Computed values

Q: What does DFT (r2SCAN) give for the 12 O atoms (those within 4 Å of the defect) at an O vacancy (charge +2; the missing O was bonded to 3 Ga; nearest metals Ga at 1.7 Å, Ga at 2.3 Å, Ga at 2.3 Å, Ga at 3.4 Å and Ga at 3.6 Å) in a-In–Ga–Zn–O with cation ratio In:Ga:Zn = 1:4:1 (remark: not checked against measurements; a learned potential made the glass; without the cell's charged background, about 0.2 eV higher per unit of positive charge)?
A: The average initial-state O 1s core-level binding energy shift relative to the same atoms in the defect-free structure is 0.26 eV.